Computed values

DFT (r2SCAN) run on orthorhombic Li6CdIn in Amm2, no. 38 finished: volume per atom = 18 Å3/atom
DFT (r2SCAN) run on tetragonal Cu5Ga2Al in I4/mmm, no. 139 finished: volume per atom = 13 Å3/atom
r2SCAN+U+rVV10 run on trigonal CsCo4Cl8 in P3, no. 143 finished: volume per atom = 25 Å3/atom
DFT (r2SCAN) run on rhombohedral BaPdCuAl in R3m, no. 160 finished: volume per atom = 24 Å3/atom
DFT (r2SCAN) run on La2Pt3Zn2 in Cmcm finished: volume per atom = 21 Å3/atom
DFT (r2SCAN) run on cubic ScNi4In in F-43m, no. 216 finished: volume per atom = 13 Å3/atom
DFT (r2SCAN) run on Fe7Co in Cmmm finished: volume per atom = 12 Å3/atom
r2SCAN+rVV10 run on RbCuAuBr6 in P1 finished: volume per atom = 31 Å3/atom
DFT (r2SCAN) run on tetragonal ordered CaGa0.8Al0.2 in P4/mmm, no. 123 finished: volume per atom = 25 Å3/atom
DFT (r2SCAN) run on tetragonal ZrPt5P in P4/mmm, no. 123 finished: volume per atom = 16 Å3/atom
r2SCAN+rVV10 run on orthorhombic RbBaAs in Pnma, no. 62 finished: volume per atom = 38 Å3/atom
DFT (r2SCAN) run on tetragonal Pd12CuSn3 in P4/mmm, no. 123 finished: volume per atom = 16 Å3/atom